PET-OMat-S (machine-learned potential) predicts that D022 vanadium trialuminide (under +4.5% shear between [100] and [001]) (remark: without LO-TO splitting) has a highest phonon wavenumber at q = 0 (without LO–TO splitting) of 386 cm⁻¹.